Computed values

formula  space group  case  method  result
Bi₂BrClO₂  Imma, no. 74  Pb-on-Bi substitution (site 2 of 2), 1/8 substitution  PBE+D3(BJ)  ΔE_sub 1.38 eV
HfN₄Ti₂Zr  I4̄m2, no. 119  Mo-on-Ti substitution (site 1 of 2), 1/8 substitution  PBEsol  average DOS within approximately ±0.4 eV of the Fermi level 0.403 states/eV per atom